Calculated properties

- NiAl3 (space group P-6m2): PBEsol E_f -0.2 eV atom⁻¹; vs observed: NiAl3 (orthorhombic, Pnma): formation enthalpy -150.6 kJ/mol (298 K)
- Al3PN2 (space group P3m1): PBE E_f -0.8 eV atom⁻¹
- LuHgSn (space group F4̄3m): PBEsol E_f -0.3 eV atom⁻¹
- titanium monoboride (space group Pnma): PET-OMAD-S (machine-learned potential) E_f -0.9 eV atom⁻¹; vs observed: formation enthalpy -160.25 kJ/mol (298 K)
- B2 YAu: PET-OMAD-S (machine-learned potential) E_f -0.9 eV atom⁻¹
- MgCdSe2 (space group R-3m): TPSS (remark: doubtful: it includes the strain energy of another functional's geometry) E_f -0.9 eV atom⁻¹
- rubidium hexafluorosilicate (space group Fm3̄m): LDA E_f -3.5 eV atom⁻¹; vs observed: formation enthalpy -2838 kJ/mol (single crystal, 298 K)
- rock salt niobium carbide: PBE+SOC (remark: doubtful: it includes the strain energy of another functional's geometry) E_f -0.6 eV atom⁻¹; vs observed: formation enthalpy -138.9 kJ/mol (298 K)
- ordered Ta₀.₅Nb₀.₅W (space group P4/mmm): r2SCAN E_f -0.1 eV atom⁻¹
- ordered Al₀.₂₅Sc₀.₂₅In₀.₅N (space group I4̄m2): PET-OMat-S (machine-learned potential) E_f -0.5 eV atom⁻¹
- Sc₄CuAu₃ (space group Im3̄m): rSCAN (remark: doubtful: it includes the strain energy of another functional's geometry) E_f -0.7 eV atom⁻¹
- Sr2PdO3 (space group Immm): PBEsol E_f -2.2 eV atom⁻¹
- ordered Ta₀.₇₅Nb₀.₂₅C (space group Cmmm): r2SCAN E_f -0.7 eV atom⁻¹
- TiRuIrAl (space group F4̄3m): LDA E_f -1.0 eV atom⁻¹
- InScN2 (space group P-4m2): MS2 E_f -0.8 eV atom⁻¹
- Zr₃InN₄ (space group Pm3̄m): PBE E_f -1.1 eV atom⁻¹
- Mg2SnSSe2 (space group I4mm): PET-OMat-S (machine-learned potential) E_f -0.9 eV atom⁻¹
- calcite-type zinc carbonate: r2SCAN (remark: doubtful: it includes the strain energy of another functional's geometry) E_f -1.6 eV atom⁻¹; vs observed: formation enthalpy -812.78 kJ/mol (smithsonite, 298 K)
- YScAl₂N₄ (space group P4mm): r2SCAN E_f -1.6 eV atom⁻¹
- Sc₂AlC₂ (space group I4/mmm): PBEsol E_f -0.5 eV atom⁻¹
- ordered InSb₀.₇₅As₀.₂₅ (space group P4̄3m): PBE+D3(BJ) E_f -0.1 eV atom⁻¹
- Sr₂PdSe₃ (space group Immm): r2SCAN E_f -1.6 eV atom⁻¹
- GaB₂N₂P (space group P3m1): r2SCAN E_f -0.5 eV atom⁻¹
- ZrTi₂C₃ (space group P3̄m1): PBE (remark: doubtful: it includes the strain energy of another functional's geometry) E_f -0.9 eV atom⁻¹